When monoclinic MgZn₅CdSe₇ in Cm, #8 is calculated with HSE, the average Se-site bond length (4 nearest neighbors) is 2.512 angstrom.

We ran r²SCAN+D3(BJ)-ATM+SOC on trigonal hafnium tungstate (HfW₂O₈) in P3̄m1, #164 (biaxially strained by -0.8% in the (0001) plane) and found that its calculated E_gap is 4.09 eV.